Crystal, Symmetry, Case, Method, Remark, log₁₀(N_vac/N_host) for a trapped H fraction of 0.5 at T = 100 °C, log₁₀(N_vac/N_host) for a trapped H fraction of 0.5 at T = 400 °C, log₁₀(N_vac/N_host) for a trapped H fraction of 0.5 at T = 800 °C
CoSi2, "Fm-3m, #225", one H atom captured by the Co monovacancy, r2SCAN, not checked against measurements, -6.8, -4.1, -2.8
Nb4N3, "I4/mmm, #139", "one H atom captured by the Nb monovacancy, energetically most favorable Nb site", RPBE on rescaled r²SCAN geometries, not checked against measurements, -1.8, -1.4, -1.2